Compound; Space group; System; Method; Average DOS within approximately ±0.2 eV of the Fermi level [states/eV per atom]
SrPtZn; P4/nmm; (100) surface, 10.8 Å film; r2SCAN+SOC; 0.353